{"formula": "orthorhombic iron monogermanide", "sg": "No. 63", "xc": "r2SCAN", "magnetic moment per atom [μ_B/atom]": 0.0, "experiment": "FeGe (B20, P213): saturation moment per atom = 0.5 μB (bulk, field-saturated helimagnet)"}
{"formula": "trigonal Au2NiAs2", "sg": "No. 164", "xc": "r2SCAN+rVV10", "magnetic moment per atom [μ_B/atom]": 0.0}
{"formula": "monoclinic CoNiCs2O4", "sg": "No. 5", "xc": "r2SCAN+U", "magnetic moment per atom [μ_B/atom]": 0.0}
{"formula": "tetragonal Zn2HfMg", "sg": "No. 139", "xc": "r2SCAN", "magnetic moment per atom [μ_B/atom]": 0.0}
{"formula": "monoclinic Al2ZnBaS5", "sg": "No. 4", "xc": "r2SCAN", "magnetic moment per atom [μ_B/atom]": 0.0}
{"formula": "MgMn2AlGe2", "sg": "P4/nmm", "xc": "r2SCAN", "magnetic moment per atom [μ_B/atom]": 0.0}
{"formula": "GaNbWO6", "sg": "P42nm", "xc": "r2SCAN", "magnetic moment per atom [μ_B/atom]": 0.0}
{"formula": "hexagonal Fe3ZrScGe", "sg": "No. 186", "xc": "r2SCAN", "magnetic moment per atom [μ_B/atom]": 0.0}